Calculations on Mg4SnS5 (Immm) with MS1 yield a conduction-band effective mass of 0.38 mₑ.